First-principles data

We ran DFT (r2SCAN) on LiMgAu (Pnma) and found that its formation energy from the elements is -0.47 eV atom⁻¹.